Simulation summary

compound; system; method; remark; result
additional H atom in a-Ta75Si25; in one cell, at the highest saddle of the easiest endless path, with nearby atoms Ta 1.84, Ta 1.87, Ta 1.87 Å away, without zero-point energy; RPBE on rescaled r2SCAN geometries; "the same calculation in r2SCAN missed its lab check on diffusion barriers; for H in metallic glasses such barriers are mostly above the measured ones; a learned potential made the glass"; "Ea for permeation from H2(g) per atom 0.25 eV; diffusion barrier 0.56 eV"
additional N atom in a-Ta75Si25; in one cell, at the highest saddle of the easiest endless path, with nearby atoms Si 1.82, Ta 2.12, Ta 2.14, Ta 2.36, Ta 2.44, Ta 2.65 Å away, without zero-point energy; PBEsol on rescaled r2SCAN geometries; "not checked against measurements; for H in metallic glasses such barriers are mostly above the measured ones; a learned potential made the glass"; Ea for permeation from N2(g) per atom -0.69 eV
additional C atom in a-TaC; mean over cells, without zero-point energy; r²SCAN; "not checked against measurements; a cell of the glass isn't fully settled; the settled glass's own saddles weren't calculated, which makes the barrier unsure; the chain of hops may not join up in DFT; exchange with the host's own atoms wasn't searched, and may be easier; for H in metallic glasses such barriers are mostly above the measured ones; a learned potential made the glass"; activation energy of permeation per atom, from diamond 2.82 eV
an extra Cl atom in amorphous TiSi; in one cell, at the highest saddle of the easiest endless path, with nearby atoms Ti 2.27, Ti 2.32, Ti 2.34, Ti 2.51, Si 2.60 Å away, without zero-point energy; r²SCAN; "not checked against measurements; for H in metallic glasses such barriers are mostly above the measured ones; a learned potential made the glass"; Ea for permeation from Cl2(g) per atom 2.48 eV
additional He atom in a-Ta4N5; mean over cells, without zero-point energy; RPBE on rescaled r2SCAN geometries; "not checked against measurements; a cell of the glass isn't fully settled; the settled glass's own saddles weren't calculated, which makes the barrier unsure; for H in metallic glasses such barriers are mostly above the measured ones; a learned potential made the glass"; "permeation activation energy E_perm per helium atom, from the gas phase 3.61 eV; diffusion barrier 2.74 eV"
additional S atom in a-W2N; mean over cells, without zero-point energy; RPBE on rescaled r2SCAN geometries; "not checked against measurements; the glass itself settled at a saddle, which makes this unsure; a cell of the glass isn't fully settled; the settled glass's own saddles weren't calculated, which makes the barrier unsure; an unconverged hop may be higher; leaves out a cell with no converged saddle; for H in metallic glasses such barriers are mostly above the measured ones; a learned potential made the glass"; activation energy of permeability (per atom, from triplet-state S2 gas) 2.34 eV
additional O atom in a-Cu50Ta50; in one cell, at the highest saddle of the easiest endless path, with nearby atoms Cu 1.93, Ta 2.01, Ta 2.06, Ta 2.36 Å away, without zero-point energy; PBEsol on rescaled r2SCAN geometries; "not checked against measurements; for H in metallic glasses such barriers are mostly above the measured ones; a learned potential made the glass"; "activation energy of permeability (per atom, from triplet-state O2 gas) -2.07 eV; diffusion barrier 2.00 eV"
additional C atom in a-TiN; in one cell, at the highest saddle of the easiest endless path, with nearby atoms N 1.44, Ti 2.00, Ti 2.08, Ti 2.24, Ti 2.26, Ti 2.35 Å away, without zero-point energy; PBEsol on rescaled r2SCAN geometries; "not checked against measurements; for H in metallic glasses such barriers are mostly above the measured ones; a learned potential made the glass"; activation energy of permeation per atom, from diamond 3.34 eV